binary-encounter-Bethe (BEB) theory on G0W0 levels//ωB97X-D3(BJ) gives gaseous HfCpH2 (name: (cyclopentadienyl)dihydridohafnium) (remark: not checked against measurements) an electron-impact ionization rate coefficient (Maxwellian electrons, kT = 2 eV) of 1.3e-15 m³/s, an electron-impact ionization rate coefficient (Maxwellian electrons, kT = 3 eV) of 7.3e-15 m³/s, an electron-impact ionization rate coefficient (Maxwellian electrons, kT = 5 eV) of 3.6e-14 m³/s and an electron-impact ionization rate coefficient (Maxwellian electrons, kT = 10 eV) of 1.5e-13 m³/s.

r²SCAN+rVV10//rev-vdW-DF2 gives solid Hf(C6H10NO2)2(OtBu)2 (C6H10NO2 has SMILES CC([O-])=CC(=O)N(C)C) (hypothetical molecular crystal isostructural with its titanium counterpart, space group C2/c, 2 formula units per primitive cell) (remark: the same calculation in rev-vdW-DF2 missed its lab check on differences between like compounds; melting and decomposition are ignored; a very soft mode may overstate the entropy and pressure) a log10 of the vapor pressure in Pa (25 °C) of -6.4, a log10 of the vapor pressure in Pa (75 °C) of -2.3, a log10 of the vapor pressure in Pa (125 °C) of 0.7, a log10 of the vapor pressure in Pa (175 °C) of 3.0 and a sublimation temperature at a vapor pressure of 1 Torr of 428 K.

PBEsol predicts that the band of the bend of OH bonded to two Hf (the 3rd highest in wavenumber of 4 such; one mode per cell) at the reacting site after the step O-H* + RuCp2 → O-Ru(C5H5)* + CpH on hydroxylated monoclinic HfO2(-111), with 2.3 terminal OH and 2.3 bridging OH per nm² (1.3 nm² cell) (remark: not checked against measurements; the product may have lower forms) has an infrared intensity (per cell, field normal to the surface) of 9.3 km/mol.

LAK with a full core hole on r²SCAN geometries gives the mean spectrum of 8 random O atoms in amorphous 1:4:1 indium-gallium-zinc oxide (defect-free, melt-quenched sample 6, broadened by 1 eV, energy scale aligned to the experimental peak of ZnO) (remark: such values missed their lab check; a learned potential made the glass) an onset of the O K-edge absorption (where the cross-section reaches 0.25 Mb) of 532.25 eV, a centroid of the O K-edge absorption (over 528 to 548 eV) of 538.64 eV and a peak energy of the O K-edge absorption (the only peak) of 535.0 eV.